Na₂CdGeO₄ (No. 82), neutral Ge vacancy defect, 40-atom supercell by r²SCAN => calculated widest gap near the Fermi level 1.150 eV, calculated gap between filled and empty levels 1.150 eV
Ag₂SO₃ (No. 14), (001)-oriented surface, 14.1 Å thin film by HSE06 => calculated band gap 3.71 eV; vs measured: bulk Ag2SO3 (P21/c): optical gap 3.31 eV (powder, UV-vis diffuse reflectance)
PbGe4O9 (C2) by DD-RSH-CAM => calculated widest gap near the Fermi level 6.631 eV, calculated gap between filled and empty levels 6.631 eV
ZrNi2Sn (P63/mmc), (10-10) surface, 11.0 Å film by WC => density of states within about 0.2 eV of the Fermi level 0.782 states/eV per atom
RhSbSe₄ (No. 12), atomically thin sheet, 1-layer by HISS+SOC => calculated band gap 1.44 eV
Ba₅Ta₄O₁₅ (No. 164), Na dopant on a Ta site (3-fold site), 1 out of 4 by r²SCAN => lattice constant a 5.821 Å, lattice constant c 12.16 Å, mean distance from the doped site to its 3 nearest neighbours 2.299 Å, change in volume per atom 3.334 %
AgIn₅ (No. 65), (010)-oriented surface, 13.1 Å thin film by r2SCAN-L => work function 4.13 eV
RbScTe₂ (No. 166), (11-20)-oriented surface, 4.3 Å thin film by HSE06 => calculated smallest direct gap 2.697 eV
K2MnHgCl6 (P-1), (110) surface, 14.4 Å film by r²SCAN (remark: not the ground state) => surface energy 0.09 J/m2
ZrTe₂ (No. 166), atomically thin sheet, 2-layer stack by MS-PBEl => density of states within about 0.2 eV of the Fermi level 0.259 states/eV per atom
ZrTa₂MoC₃ (No. 8) by PBEsol => calculated band gap 0.00 eV
InGa₄Al₂P₇ (No. 160), neutral Ga antisite on the P site (site 4 of 7), relative to the pure elements, supercell of 42 atoms by SevenNet-0+D3(BJ) (machine-learned potential) => formation energy 1.67 eV
Y₄ScAg₅ (No. 123), (110)-oriented surface, 9.9 Å thin film by HSEsol => density of states within about 0.2 eV of the Fermi level 0.778 states/eV per atom
Mn₂Fe₂Ni₃ (No. 160) by PBEsol+DMFT => largest lasting moment of a d shell in the paramagnet 3.298 μB, largest instantaneous moment of a d shell 3.512 μB
trigonal LiNbO₃, Ga dopant on a Nb site, 1 out of 8 by B3PW91 => calculated widest gap near the Fermi level 2.651 eV, calculated gap between filled and empty levels 1.878 eV, net spin moment of the cell 2 μB, largest spin moment on one atom 0.524 μB; vs measured: undoped LiNbO3 (R3c): band gap 4.0 eV (approximate)
ferroelectric LiTaO₃ (No. 161), Ca dopant on a Li site, 1 out of 8 by PBEsol (remark: doubtful) => net spin moment of the cell 0.117 μB, largest spin moment on one atom 0.024 μB
TiBr₂I (No. 40) by rVV10 => net magnetic moment 0.04 μB/atom
Pt4Sn (Imma) by HSE06 (remark: doubtful: it includes the strain energy of another functional's geometry) => formation energy -0.34 eV/atom
PtBr₂I₂ (No. 2), neutral I vacancy defect (site 1 of 2), 30-atom supercell by r²SCAN => net spin moment of the cell 1 μB, largest spin moment on one atom 0.255 μB
TlAlMo2O8 (P-3m1), neutral O vacancy (1-fold site), 36-atom cell by r²SCAN => mean outward shift of the defect site's first shell of neighbours 0.228 Å, largest shift of a host atom 0.228 Å
ZrInSn₂ (No. 123), (110)-oriented surface, 10.9 Å thin film by PBEsol => work function 4.16 eV
Ca₅Ag (No. 12), neutral Ca vacancy defect (10-fold site), supercell size: 36 atoms, chemical potential limit: Ag-rich by r²SCAN => formation energy 1.03 eV
La2SSe2 (Cmcm) by Hartree-Fock => median energy of the optical transitions 11.63 eV
CoPd2Cu3Sn2 (Pmmm) by PBEsol+DMFT => calculated band gap 0.00 eV